| formula | space group | theory | result |
|---|---|---|---|
| trigonal F₆NaTlZn | P-31c, no. 163 | DFT (r2SCAN) | in-plane (ab) electron effective mass 0.69 m_0; effective mass of electrons along the crystallographic c axis 0.83 m_0 |
| SrPb2O2Br2 | C2/m | r2SCAN+rVV10 | electron effective mass at 3° from the a axis 0.42 m_0; m_e*[010] 0.53 m_0; m_e* at 3° from the ab-plane normal 0.89 m_0 |
| orthorhombic Ba₂CeS₅Zn | Cmc2₁, no. 36 | r2SCAN+rVV10 | m_e* along a 10 m_0 |
| tetragonal H₄N₂Sr | I4₁/amd, no. 141 | DFT (r2SCAN) | in-plane (ab) electron effective mass 0.49 m_0; effective mass of electrons along the crystallographic c axis 0.44 m_0 |
| monoclinic GdH₂O₄Y | Pm, no. 6 | DFT (r2SCAN) | m_e*[010] 0.53 m_0; electron effective mass at 3° from the a axis 0.68 m_0; m_e* at 3° from the ab-plane normal 0.78 m_0 |
| rhombohedral Cl₆MnNa₂Tl | R3, no. 146 | r2SCAN+U+rVV10 | in-plane (ab) electron effective mass 1.5 m_0 |
| monoclinic C₂H₈AsNO₃ | P2₁, no. 4 | r2SCAN+rVV10 | electron effective mass at 12° from the a axis 1.6 m_0; m_e* at 12° from the ab-plane normal 2.6 m_0; m_e*[010] 6.1 m_0 |
| orthorhombic BaF₆PdSr | Aea2, no. 41 | DFT (r2SCAN) | m_e*[010] 24 m_0; m_e* along a 24 m_0 |